TaNbRe [I4mm], (110) surface / PBEsol / surface energy 3.08 J/m2
MgZn2N2 [Pmma] / HSE06 / formation energy -0.19 eV/atom